[HSE06 hybrid DFT] monoclinic Cs4SnO4 in C2/m, No. 12: theoretical lowest direct bandgap = 2.735 eV
[DFT (PBEsol)] tetragonal HfZrO4 in P-4m2, No. 115, -1.2% biaxial strain in the (001) plane: theoretical lowest direct bandgap = 4.400 eV
[EV93] triclinic KGaBr6 in P1, No. 1, on the lattice of RbGaBr6: theoretical lowest direct bandgap = 2.456 eV
[DFT (PBEsol)] monoclinic SrPb2SnTe3S in Pm, No. 6, +2% uniaxial strain along [100], other dimensions held: theoretical lowest direct bandgap = 0.783 eV
[HSE06 hybrid DFT] cubic Sn3As4 in P-43m, No. 215, at 2 GPa: theoretical lowest direct bandgap = 1.212 eV
[AM05] trigonal SrHfP2O8 in P-3, No. 147: theoretical lowest direct bandgap = 4.449 eV
[r2SCAN+D3(BJ)] triclinic C3I6 in P-1, No. 2, on the lattice of C3Br6: theoretical lowest direct bandgap = 0.635 eV
[QSGW] triclinic AlAsSSe3 in P1, No. 1: theoretical lowest direct bandgap = 3.075 eV
[DD-RSH-CAM] monoclinic CBr4 in C2/c, No. 15, at 4 GPa: theoretical lowest direct bandgap = 4.450 eV
[GLLB-SC] chalcopyrite ZnSiAs2 in I-42d, No. 122: theoretical lowest direct bandgap = 2.002 eV; vs observed: smallest direct gap 2.13 eV (chalcopyrite, 298 K)
[r2SCAN meta-GGA] trigonal InGa7Se5S3 in P3m1, No. 156: theoretical lowest direct bandgap = 1.516 eV
[evGW@r2SCAN] tetragonal LaScRh2Te2 in P-4m2, No. 115: theoretical lowest direct bandgap = 0.849 eV